Computed values

Task: estimate the r2SCAN+rVV10 result for ilmenite ZnSnO3.
Answer: volume 11.3 Å³ per atom

Q: What does r2SCAN+rVV10 give for romarchite (SnO)?
A: The crystallographic density D_x is 6.52 g/cm^3, the energy of cohesion is 4.58 eV/atom and the total density of states (TDOS) at E_F is 0.018 per eV per atom.
When SnO (P4/nmm) is measured, the density is 6.45 g/cm³ (tetragonal, 298 K) and the cohesive energy is 833 kJ/mol (heats of formation).

Task: estimate the DFT (r2SCAN) result for Ba3MgAl8 in Pmm2.
Answer: ΔE_f -0.21 eV/atom

Task: estimate the DFT (PBE) result for the (101) surface of B19 MoPt.
Answer: γ_surf 2.66 J/m2

Task: estimate the PySCF (PBE-D3) result for the CF3PH2 molecule on a single Ge dimer of the germanium (100) surface strained by +2%.
Answer: non-dissociative binding energy 0.726 eV, hydrogen transfer barrier 0.391 eV, E_bind (dissociative adsorption) 1.95 eV and energy gain upon dissociation 1.22 eV

Task: estimate the the study of a defect (r2SCAN, against HSE06's band edges, with one trapped carrier's self-interaction removed) result for Al on the Ti site in PX-phase PbTiO3.
Answer: classical capture barrier height in the configuration coordinate diagram 0.59 eV, peak emission energy E_em 1.59 eV and mid-gap defect formation energy in the most favourable chemical-potential limit 0.26 eV

Q: What does r2SCAN+rVV10 give for the (100) surface of La4Sn3Sb8 in C2/m?
A: The γ_surf is 0.71 J/m2.

Task: estimate the DFT (r2SCAN) result for H in an interstitial position in LiBO2 in Pna21.
Answer: change in cell volume induced by one extra hydrogen atom 10.9 Å3 and change in the cell's net magnetic moment due to a single hydrogen interstitial 1 μB

Q: What does HSE06 with PBE spin-orbit shift and PBE potential alignment give for Al3GaAsSb3 on In2PAs at +0.3% strain, cation first (remark: positive if it keeps its carrier in the second material)?
A: The offset between the valence band maxima is -0.364 eV and the offset between the conduction band minima is 0.378 eV.

Task: estimate the DFT (r2SCAN) result for Gd3CNBr in P3m1.
Answer: volume 19.5 Å³ per atom

Task: estimate the r2SCAN+rVV10 result for HfGeSe in P4/nmm (along: 0 0 1).
Answer: ideal strength in tension 3.1 GPa and strain at ultimate tensile strength (UTS) 4 %

Task: estimate the DFT code (PBEsol) result for Al2O3: α-Al2O3 with 1 O and 1 H added, in charge state −1, structure 98107f.
Answer: energy referenced to the starting point -0.23 eV

Q: What does r2SCAN+rVV10 give for Ca3Pb2Bi2O12 in P1?
A: The volume is 13.9 Å³ per atom.

Task: estimate the DFT code (PBEsol) result for GaN: GaN with 1 C, 1 Mg and 1 H added, and 1 Ga and 2 N removed, structure 037d76.
Answer: energy referenced to the starting point -0.41 eV

Q: What does r2SCAN+rVV10 give for the (101) surface of PdCuH in P4/mmm?
A: The E_vac − E_F is 5.19 eV.

Q: What does DFT (r2SCAN) give for Li2Ca3S4 in R-3m?
A: The net spin moment is 0.00 μB/atom.

Task: estimate the VASP (RPBE) result for Ni3Ga on Ni(111) at 50 °C.
Answer: energy of the most favorable exchange with the second layer 0.48 eV, CO adsorption energy E_ads -1.44 eV, C–O stretching frequency of atop CO 2047 cm-1 and fractional surface coverage (θ) of CO 0.50 ML

Task: estimate the DFT (PBE) result for YPd in Pm-3m.
Answer: crystallographic density D_x 7.46 g/cm^3, ΔE vs. competing phases 33 meV per atom, energy of cohesion 4.83 eV/atom and total density of states (TDOS) at E_F 0.62 per eV per atom

Q: What does rev-vdW-DF2 give for Cs2HgF4 in I4/mmm?
A: The crystallographic density D_x is 5.71 g/cm^3 and the ΔE vs. competing phases is -6 meV per atom.

Task: estimate the VASP (PBE) result for Ga3InP4 on GaAs at −1% strain, cation first (remark: positive if it keeps its carrier in the second material).
Answer: offset between the valence band maxima 0.417 eV and offset between the conduction band minima 0.272 eV

Task: estimate the r2SCAN+rVV10, against HSE06's band edges result for Te on I's site in NaSr8N4I5 in P-3m1.
Answer: defect acceptor level above the valence band edge 0.43 eV, depth of the defect's deepest level from the nearer band edge 0.43 eV and classical capture barrier height in the configuration coordinate diagram 2.97 eV

Task: estimate the VASP (PBEsol with hybrid band edges) result for GaP grown at 800 °C (anion share 0.6) with Mg at a doping level of 10^18.5 cm⁻³.
Answer: log10 of the p-type carrier density in 1/cm³ 18.08, acceptor level measured from the valence-band edge 0.0392 eV, common logarithm of the compensating charge per cubic centimetre 17.84, log10 of the solubility limit in cm⁻³ 17.66 and chemical-potential supersaturation 0.259 eV

Q: What does hybrid DFT (HSE06) give for Rb2GeCl6 in Fm-3m?
A: The calculated smallest direct gap is 3.24 eV.

Task: estimate the optB86b-vdW result for TlPb2O2Br3 in C2/m.
Answer: ΔE_f -0.92 eV/atom

Task: estimate the DFT (r2SCAN) result for NdNiGa2 in Cmmm.
Answer: ΔE_f -0.69 eV/atom

Task: estimate the hybrid DFT (HSE06) result for Cs5Ca2Sn2Cl13 in I4mm.
Answer: calculated smallest direct gap 1.59 eV

Q: What does r2SCAN+rVV10 give for rock salt CsH in Fm-3m?
A: The crystallographic density D_x is 3.58 g/cm^3, the ΔE vs. competing phases is 6 meV per atom and the energy of cohesion is 1.85 eV/atom.
Experimentally, it has a density of 3.41 g/cm³ (rock salt, X-ray density) and a cohesive energy of 82.7 kcal/mol, or 1.79 eV per atom (298 K).

Task: estimate the r2SCAN+rVV10, against HSE06's band edges result for H in an interstitial position in LuAgTe2 in P-421m.
Answer: donor ionization energy 0.81 eV, acceptor level of interstitial hydrogen above the valence-band maximum 0.61 eV and depth of the defect's deepest level from the nearer band edge 0.61 eV

Q: What does DFT (r2SCAN) give for Th3Si2 in P4/mbm?
A: The ΔE_f is -0.68 eV/atom.
In the lab, it shows a formation enthalpy of -279.6 kJ/mol, or -0.5796 eV/atom (298 K).

Task: estimate the r2SCAN+rVV10 result for KLa3P2Te2 in R-3m.
Answer: crystallographic density D_x 4.95 g/cm^3, ΔE vs. competing phases 37 meV per atom and energy of cohesion 4.96 eV/atom

Task: estimate the VASP (PBE+U) result for Ag(100)|ZnO|NiO at −1.2% strain.
Answer: E_vac − E_F 3.99 eV, ordering energy 47.7 meV, thickness-integrated film stress -2.47 N/m and interfacial work of separation 0.292 J/m2

Q: What does our DFT code (PBEsol) give for HfO2: monoclinic HfO2 with 1 N and 1 H added, structure 43bf58?
A: The energy referenced to the starting point is -0.40 eV.